crystal  symmetry  case  method  K_0 [GPa]
tantalum tin carbide (Ta₉Sn₂C₆)  Cm  non-spin-polarized  DFT-r2SCAN  207
lanthanum telluride (La₅Te₄)  I4/m  -  DFT-r2SCAN  47
Zn₅BeGa₂Al₁₀O₂₄  C2  -  DFT-r2SCAN  211
YBeSiO4(OH)  P21/c  -  DFT-r2SCAN  124
PbBiAlTiO6  R3m  -  DFT-r2SCAN  128
RbBaTaNb4O9  P4mm  -  DFT-r2SCAN  198
lithium copper chloride (Li₇CuCl₈)  Fm3̄m  -  DFT-r2SCAN  38
hafnium zirconium nitride (Hf₆Zr₂N)  Fm3̄m  -  DFT-r2SCAN  116
zirconium manganese silicide (ZrMnSi)  P4/nmm  -  DFT-r2SCAN  128
Be3AsN  Pm-3m  -  DFT-r2SCAN  153
hafnium niobium selenide (HfNb₃Se₂)  C2/m  -  r²SCAN+rVV10  93
Fe3B4  Immm  -  DFT-r2SCAN  265
yttrium germanide (Y₅Ge₄)  R3  -  DFT-r2SCAN  70
SrPb2S3  Immm  -  r²SCAN+rVV10  59
Sc₁₅Mg₆B₁₈F₂  P31m  -  DFT-r2SCAN  103
Sc₅Te₄Se₄  P1̄  -  r²SCAN+rVV10  42